Task: estimate the scalar-relativistic r2SCAN result for an isolated pair of neutral Lu and Hg atoms (lowest electronic state found, spin-unrestricted).
Answer: expectation value of S² at a separation of 1 Å 3.76, expectation value of S² at a separation of 1.1 Å 3.76, expectation value of S² at a separation of 1.2 Å 3.76, expectation value of S² at a separation of 1.3 Å 3.76, expectation value of S² at a separation of 1.4 Å 3.76 and expectation value of S² at a separation of 1.5 Å 3.76